hybrid DFT (HSE06) run on V_Si near the SiO2/Si0.75Ge0.25(001) interface (Si0.75Ge0.25 pseudomorphic to Si), 7.8 Å into the Si0.75Ge0.25 from interface 1, at a site bonded to 1 Ge + 3 Si (remark: one site in one model; one charge is only metastable; this method missed its lab check) finished: transition level above valence band of Si0.75Ge0.25 (+2/+1) = -0.39 eV, transition level below conduction band of Si0.75Ge0.25 (+2/+1) = 1.31 eV, transition level above valence band of amorphous SiO2 (+2/+1) = 3.32 eV, transition level below conduction band of amorphous SiO2 (+2/+1) = 4.15 eV, transition level above valence band of Si0.75Ge0.25 (+1/0) = -0.16 eV, transition level below conduction band of Si0.75Ge0.25 (+1/0) = 1.07 eV